First-principles data

rev-vdW-DF2 predicts that AlI on η2-CuAl(001) with mixed Al/Cu termination (cell axes ordered b < c < a) (remark: this method missed its lab check on binding energies) has a harmonic free energy of adsorption at 10 Pa (200 °C) of -0.89 eV, a harmonic free energy of adsorption at 10 Pa (300 °C) of -0.64 eV and a harmonic free energy of adsorption at 10 Pa (400 °C) of -0.40 eV.
r²SCAN+rVV10//rev-vdW-DF2 gives c-[CH2CH2CH2CHCH] adsorbed on NiAl(100) with Al termination (remark: the same calculation in rev-vdW-DF2 missed its lab check on binding energies) a harmonic free energy of adsorption at 10 Pa (200 °C) of -0.61 eV, a harmonic free energy of adsorption at 10 Pa (300 °C) of -0.33 eV and a harmonic free energy of adsorption at 10 Pa (400 °C) of -0.06 eV.
rev-vdW-DF2 gives Al(N(CH3)2)I2 adsorbed on Al/Cu-terminated θ-CuAl2(101) (remark: this method missed its lab check on binding energies) a harmonic free energy of adsorption at 10 Pa (200 °C) of -0.84 eV, a harmonic free energy of adsorption at 10 Pa (300 °C) of -0.54 eV and a harmonic free energy of adsorption at 10 Pa (400 °C) of -0.25 eV.